First-principles data

| Crystal | Space group | Case | Functional | Remark | Result |
|---|---|---|---|---|---|
| hexagonal MgCo2 | No. 194 | FM | WC | - | density of states within about 0.4 eV of the Fermi level 1.176 states/eV per atom; spin polarisation near the Fermi level -39.20 %; largest spin moment on one atom 1.126 μB |
| cubic MgCr4O8 | No. 216 | nonmagnetic calculation | revPBE | doubtful | density of states within about 0.4 eV of the Fermi level 0.561 states/eV per atom |
| hexagonal Zr2Al3C4 | No. 194 | +1% [11-20] uniaxial strain | PBE | - | density of states within about 0.4 eV of the Fermi level 0.114 states/eV per atom; energy relative to the unstrained cell 1.251 meV/atom; uniaxial stress, positive in tension 3.453 GPa |
| tetragonal CuSn5O6 | No. 99 | - | PBE+D3(BJ) | - | density of states within about 0.4 eV of the Fermi level 0.142 states/eV per atom |
| Si4GeC2Sn | Cm | - | PBEsol | - | density of states within about 0.4 eV of the Fermi level 0.232 states/eV per atom; energy relative to the Pm order with 71% unlike pairs 107.2 meV/atom |
| trigonal TaNbC | No. 156 | -3% [0001] uniaxial strain | PBE | - | density of states within about 0.4 eV of the Fermi level 0.406 states/eV per atom; energy relative to the unstrained cell 16.94 meV/atom; uniaxial stress, positive in tension -12.62 GPa |
| NbMnB4 | Pmmm | - | PBE | - | density of states within about 0.4 eV of the Fermi level 0.405 states/eV per atom; largest spin moment on one atom 2.144 μB |
| orthorhombic MoReS2Te2 | No. 44 | +2% equibiaxial strain in (010) | r²SCAN | - | density of states within about 0.4 eV of the Fermi level 0.401 states/eV per atom; energy relative to the unstrained cell 6.907 meV/atom; mean in-plane stress, positive in tension 2.308 GPa |
| AuF2 | - | two-dimensional crystal | r²SCAN | - | density of states within about 0.4 eV of the Fermi level 0.448 states/eV per atom |
| orthorhombic Ti4RhAl7 | No. 47 | - | PBEsol | - | density of states within about 0.4 eV of the Fermi level 0.656 states/eV per atom |
| orthorhombic MnCuP | No. 62 | - | LAK | - | density of states within about 0.4 eV of the Fermi level 0.507 states/eV per atom; spin polarisation near the Fermi level -13.87 %; largest spin moment on one atom 2.981 μB |
| rhombohedral MnFe2Si | No. 166 | -3% biaxial strain in (11-20), no Poisson relaxation | PBE | doubtful | density of states within about 0.4 eV of the Fermi level 0.718 states/eV per atom; largest spin moment on one atom 2.441 μB; energy relative to the unstrained cell 37.86 meV/atom; mean in-plane stress, positive in tension -19.89 GPa |